{"compound": "Sn2OH2", "space_group": "C2/m", "method": "LDA", "remark": "doubtful: it includes the strain energy of another functional's geometry", "ΔH_f [eV/atom]": -0.4}
{"compound": "tetragonal ordered LiCl₀.₈Br₀.₂", "space_group": "I4/mmm, no. 139", "method": "PBE", "ΔH_f [eV/atom]": -1.9}